When P in fcc Rh: grain-boundary diffusion, Σ9 (221)[1-10] symmetric tilt is calculated with DFT (r2SCAN) (remark: this method missed its lab check; may depend on the cell's width), the migration barrier of the P interstitial or interstitialcy (along [11-4]) is 3.10 eV.